Computed values

| compound | space group | case | method | calculated min. direct gap [eV] |
|---|---|---|---|---|
| Sc₂BiAlO₆ | P6̄m2, #187 | - | PBE0 | 3.908 |
| HfTi₃O₈ | P2/m, #10 | -1.5% biaxial strain in the (001) plane | hybrid DFT (HSE06) | 3.610 |